Task: estimate the r2SCAN meta-GGA result for a neutral tin-on-silicon antisite (next to 3 Si and 1 Sn) in ordered Si2.5Sn1.5C (space group Cm, #8) (supercell of 30 atoms).
Answer: mean outward relaxation of the nearest neighbours around the defect 0.202 Å and maximum host-atom displacement 0.296 Å